Within r²SCAN's bands fitted to HSE06's (with spin-orbit coupling), In1 Se3 (P1) is found to have a band gap of the bands used, in HSE06 with spin-orbit coupling of 1.37 eV.
Within r²SCAN's bands fitted to HSE06's (with spin-orbit coupling), Br6 Cu2 Sn1 (R-3) is found to have a band gap of the bands used, in HSE06 with spin-orbit coupling of 1.65 eV.
Ag2 Ge1 S4 Sr1 (I222) was studied in r²SCAN's bands fitted to HSE06's (with spin-orbit coupling), where its band gap of the bands used, in HSE06 with spin-orbit coupling equals 1.42 eV.
CaGeTe2 (R-3m) (temperature: 300, bands: hse06, carriers: electrons, doping: 19) was studied in r²SCAN's bands fitted to HSE06's (with spin-orbit coupling), where its band gap of the bands used, in HSE06 with spin-orbit coupling equals 1.86 eV.
half-Heusler TaRuSb was studied in r²SCAN's bands fitted to HSE06's (with spin-orbit coupling), where its band gap of the bands used, in HSE06 with spin-orbit coupling equals 1.27 eV.
chalcopyrite AgAlS2 was studied in r²SCAN's bands fitted to HSE06's (with spin-orbit coupling), where its band gap of the bands used, in HSE06 with spin-orbit coupling equals 3.15 eV.
10H-SiC (P3m1) was studied in r²SCAN's bands fitted to HSE06's (with spin-orbit coupling), where its band gap of the bands used, in HSE06 with spin-orbit coupling equals 2.90 eV.
Ga1 Sc1 Te3 (Cmc21) was studied in r²SCAN's bands fitted to HSE06's (with spin-orbit coupling), where its band gap of the bands used, in HSE06 with spin-orbit coupling equals 0.55 eV.
Within r²SCAN's bands fitted to HSE06's (with spin-orbit coupling), HgBe2Se3 (Cc) is found to have a band gap of the bands used, in HSE06 with spin-orbit coupling of 2.46 eV.
Within r²SCAN's bands fitted to HSE06's (with spin-orbit coupling), K3 Si1 Te3 (C2/m) is found to have a band gap of the bands used, in HSE06 with spin-orbit coupling of 2.54 eV.
Within r²SCAN's bands fitted to HSE06's (with spin-orbit coupling), ilmenite-type ZnTiO3 is found to have a band gap of the bands used, in HSE06 with spin-orbit coupling of 4.77 eV.
SrBiO3 (P21/c) (temperature: 300, bands: hse06, carriers: holes, doping: 19) was studied in r²SCAN's bands fitted to HSE06's (with spin-orbit coupling), where its band gap of the bands used, in HSE06 with spin-orbit coupling equals 1.06 eV.